Simulation summary

HISS predicts that La on Si's site with added H near the interface of nitrided SiO2 on the polar faces of 4H-SiC (2.9 Å from interface 1 into the 4H-SiC, Si-face (0001) 4H-SiC in contact with nitrided SiO$_2$) (remark: one site in one model; not checked against measurements) has a binding energy with respect to atomic H (positive = exothermic binding), q = +1 → +1 of 2.38 eV, a binding energy with respect to atomic H (positive = exothermic binding), q = 0 → 0 of 2.15 eV, a binding energy with respect to atomic H (positive = exothermic binding), q = -1 → -1 of 0.79 eV, an E$_{bind}$(H) (isolated-atom reference, exothermic positive, E$_F$ at midgap of 4H-SiC) of 1.62 eV and an energy gain on capture of a neutral H atom from vacuum (Fermi level at the 4H-SiC conduction-band minimum, positive if exothermic) of 0.79 eV.

HSE06 gives Fe_In-H complex near the a-HfO$_2$/a-In$_2$O$_3$ interface (3.0 Å into the a-In$_2$O$_3$ from interface 1) (remark: one site in one model; not checked against measurements) a binding energy with respect to atomic H (positive = exothermic binding), q = +1 → +1 of 4.83 eV and a binding energy of H relative to a free H atom (positive if bound), Fermi level at the CBM of amorphous In$_2$O$_3$ of 4.10 eV.

r2SCAN predicts that a Si dangling bond with O_3 back-bonding and an added H, near the SiO$_2$-on-Si(110) interface of model 2 (3.5 Å into the a-SiO$_2$ from interface 1) (remark: one site in one model; a lower structure may be missing; the same calculation in HSE06 missed its lab check) has a binding energy with respect to atomic H (positive = exothermic binding), q = 0 → 0 of 4.11 eV, a hydrogen binding energy referenced to the free atom for a Fermi level at the silicon valence band edge (positive when bound) of 3.73 eV, a H detachment energy to a free atom (electron chemical potential at Si midgap, positive if bound) of 4.11 eV and a binding energy relative to an isolated H atom with the Fermi level at the Si conduction band minimum (positive = bound) of 4.11 eV.

HISS predicts that a •In≡P2O dangling bond with an added H, near the HfO$_2$/InP(001) interface with In termination (in the InP layer, 1.0 Å from its lower cation-terminated (001) boundary with HfO$_2$ (interface 2)) (remark: one site in one model; a lower structure may be missing; not checked against measurements) has an energy cost of removing the bound H as a free atom with E$_F$ at mid-gap of InP of 1.21 eV and a hydrogen binding energy referenced to the isolated atom in the n-type limit (Fermi energy at the CBM of InP, positive if favorable) of 2.06 eV.

HISS gives C on O's site with added H near the interface of amorphous Al2O3 on amorphous InGaZnO4 (1.2 Å into the amorphous InGaZnO4 from interface 1) (remark: one site in one model; includes a wider rearrangement of the stack; an unsure charge correction; its depth differs with its charge; the passivant doesn't stay bonded at the defect; not checked against measurements) a binding energy with respect to atomic H (positive = exothermic binding), q = +6 → +6 of 1.57 eV, a binding energy of H relative to a free H atom (positive if bound), Fermi level at the VBM of amorphous InGaZnO$_4$ of 5.52 eV and a binding energy with respect to atomic H (positive = exothermic binding) at E$_F$ = E$_V$ + E$_g$/2 of amorphous InGaZnO$_4$ of 3.74 eV.

r2SCAN predicts that C on O's site with added H near the interface of amorphous SiO2 on amorphous InGaZnO4 (4.0 Å into the amorphous InGaZnO4 from interface 1) (remark: one site in one model; includes a wider rearrangement of the stack; an unsure charge correction; the passivant doesn't stay bonded at the defect; its depth differs with its charge; not checked against measurements) has a binding energy with respect to atomic H (positive = exothermic binding), q = +6 → +6 of 1.99 eV and a binding energy with respect to atomic H (positive = exothermic binding), q = +5 → +5 of 5.07 eV.

HSE06+D3(BJ) predicts that the (V_O + H) complex near the interface of an amorphous Al$_2$O$_3$ layer on SnO(001) (depth in SnO = 2.7 Å, relative to interface 1) (remark: one site in one model; includes a wider rearrangement of the stack; an unsure charge correction; the passivant doesn't stay bonded at the defect; not checked against measurements) has a binding energy with respect to atomic H (positive = exothermic binding), q = +1 → +1 of 2.41 eV.

HISS predicts that N on O's site with added H near the interface of amorphous HfO2 on amorphous InGa3Zn2O8 (2.3 Å into the amorphous InGa3Zn2O8 from interface 1) (remark: one site in one model; includes a wider rearrangement of the stack; not checked against measurements) has a binding energy with respect to atomic H (positive = exothermic binding), q = +2 → +2 of 3.53 eV, a binding energy with respect to atomic H (positive = exothermic binding), q = +1 → +1 of 3.40 eV, a binding energy with respect to atomic H (positive = exothermic binding), q = 0 → 0 of 4.77 eV and a binding energy of H relative to a free H atom (positive if bound), Fermi level at the CBM of amorphous InGa$_3$Zn$_2$O$_8$ of 4.45 eV.

HISS predicts that V_O+H near the 4H-SiC(0001)/Al$_2$O$_3$ interface (depth 0.8 Å from interface 1 into amorphous Al$_2$O$_3$, 4H-SiC Si face (0001)) (remark: one site in one model; a lower structure may be missing; the passivant doesn't stay bonded at the defect; not checked against measurements) has a binding energy with respect to atomic H (positive = exothermic binding), q = +2 → +2 of 2.33 eV and an E$_{bind}$ relative to an isolated H atom (Fermi energy at the 4H-SiC VBM, positive for exothermic binding) of 3.52 eV.

r2SCAN+rVV10 gives the sulfur vacancy with an added hydrogen atom near the interface of amorphous Al$_2$O$_3$ deposited on monolayer MoS$_2$ (d = 1.5 Å from interface 1 into ML MoS$_2$) (remark: one site in one model; a broken-symmetry spin state; not checked against measurements) a binding energy with respect to atomic H (positive = exothermic binding), q = -1 → -1 of 2.81 eV and an E$_{bind}$ (free H atom reference, >0 = bound), E$_F$ = E$_{CBM}$ of single-layer MoS$_2$ of 2.81 eV.

HISS predicts that N_O-H complex near the a-Al$_2$O$_3$/a-InGa$_3$Zn$_2$O$_8$ interface (0.2 Å into the a-InGa$_3$Zn$_2$O$_8$ from interface 1) (remark: one site in one model; includes a wider rearrangement of the stack; the passivant doesn't stay bonded at the defect; not checked against measurements) has a binding energy with respect to atomic H (positive = exothermic binding), q = +2 → +2 of 3.18 eV.

HSE06 gives an interfacial N dangling bond backed by three Ga, with H added, in Si$_3$N$_4$ on the polar faces of GaN (interface 2 (Si$_3$N$_4$ on N-polar GaN(000$\bar{1}$)), 1.1 Å into the GaN) (remark: one site in one model; a lower structure may be missing; not checked against measurements) a binding energy with respect to atomic H (positive = exothermic binding), q = 0 → 0 of 4.90 eV, a binding energy relative to an isolated H atom (positive if bound) with the Fermi level at the valence band maximum of GaN of 4.90 eV, an energy cost of removing the bound H as a free atom with E$_F$ at mid-gap of GaN of 4.67 eV and a hydrogen binding energy referenced to the isolated atom in the n-type limit (Fermi energy at the CBM of GaN, positive if favorable) of 3.06 eV.

HISS predicts that V_O + H near the interface of a-ZrO$_2$ on a-Al$_2$O$_3$ (0.1 Å into the a-Al$_2$O$_3$ from interface 1) (remark: one site in one model; the defect moves or rebonds away from this site; includes a wider rearrangement of the stack; not checked against measurements) has a binding energy with respect to atomic H (positive = exothermic binding), q = +1 → +1 of 2.30 eV.

HSE06 predicts that Sn on Ga's site with added H near the interface of amorphous Al2O3 on β-Ga2O3(-201) (depth 0.5 Å in β-Ga$_2$O$_3$ (from interface 1)) (remark: one site in one model; not checked against measurements) has a binding energy with respect to atomic H (positive = exothermic binding), q = +1 → +1 of 1.16 eV, a binding energy (positive if bound) relative to a free H atom (Fermi level at the VBM of β-Ga2O3) of 5.40 eV and a binding energy (positive if bound) relative to a free H atom (Fermi level at mid-gap of β-Ga2O3) of 3.30 eV.